Calculated properties

- cubic CrRh2Sn in Fm-3m, no. 225: MACE-MPA-0 (machine-learned potential) formation energy -0.3 eV/atom